Simulation summary

Q: What does HSE give for a Si dangling bond (backed by three O) with added NH2 near the interface of SiO2 on Si0.5Ge0.5(001) strained to Si (3.2 Å into the amorphous SiO2 from interface 2) (remark: one site in one model; the site was built around H, so may be tight; a lower structure may be missing; its depth differs with its charge; not checked against measurements)?
A: The passivation reaction energy (negative if exothermic) exchanging atoms with N2 molecules and H2 molecules (Fermi level at mid-gap of Si0.5Ge0.5) is -3.50 eV and the passivation reaction energy (negative if exothermic) from NH3, releasing 1/2 H2 (Fermi level at mid-gap of Si0.5Ge0.5) is -2.39 eV.

Q: What does r²SCAN give for an O vacancy with added NH near the interface of Al2SiO5 on GaN(0001) (0.8 Å into the amorphous Al2SiO5 from interface 1, the Ga face, (0001), of GaN against Al2SiO5) (remark: one site in one model; a lower structure may be missing; not checked against measurements)?
A: The passivation reaction energy (negative if exothermic) exchanging atoms with N2 molecules and H2 molecules (Fermi level at mid-gap of GaN) is -0.78 eV and the passivation reaction energy (negative if exothermic) from NH3, releasing H2 (Fermi level at mid-gap of GaN) is 0.21 eV.

Q: What does HISS give for a V_O–NH complex near the a-Al2O3/monolayer MoS2 interface (1.5 Å into the amorphous Al2O3 from interface 1) (remark: one site in one model; includes a wider rearrangement of the stack; a lower structure may be missing; not checked against measurements)?
A: The passivation reaction energy (negative if exothermic) exchanging atoms with N2 molecules and H2 molecules (Fermi level at mid-gap of monolayer MoS2) is 0.32 eV and the passivation reaction energy (negative if exothermic) from NH3, releasing H2 (Fermi level at mid-gap of monolayer MoS2) is 1.55 eV.

Q: What does HSE give for a Si dangling bond (backed by three O) with added NH2 near the interface of nitrided SiO2 on Si(001) (5.9 Å into the amorphous SiO2 from interface 1) (remark: one site in one model; the site was built around H, so may be tight; a lower structure may be missing; not checked against measurements)?
A: The passivation reaction energy (negative if exothermic) exchanging atoms with N2 molecules and H2 molecules (Fermi level at mid-gap of Si) is -2.64 eV and the passivation reaction energy (negative if exothermic) from NH3, releasing 1/2 H2 (Fermi level at mid-gap of Si) is -1.53 eV.

Q: What does r²SCAN+rVV10 give for a V_S–NH complex near the a-SiO2/monolayer MoS2 interface (1.5 Å into the monolayer MoS2 from interface 1) (remark: one site in one model; not checked against measurements)?
A: The passivation reaction energy (negative if exothermic) exchanging atoms with N2 molecules and H2 molecules (Fermi level at mid-gap of monolayer MoS2) is -2.94 eV and the passivation reaction energy (negative if exothermic) from NH3, releasing H2 (Fermi level at mid-gap of monolayer MoS2) is -1.94 eV.

Task: estimate the HSE result for an O vacancy with added NH near the interface of orthorhombic Hf0.5Zr0.5O2(100) on amorphous Al2O3 (0.7 Å into the amorphous Al2O3 from interface 1) (remark: one site in one model; a lower structure may be missing; not checked against measurements).
Answer: passivation reaction energy (negative if exothermic) exchanging atoms with N2 molecules and H2 molecules (Fermi level at mid-gap of orthorhombic Hf0.5Zr0.5O2) 0.83 eV and passivation reaction energy (negative if exothermic) from NH3, releasing H2 (Fermi level at mid-gap of orthorhombic Hf0.5Zr0.5O2) 1.94 eV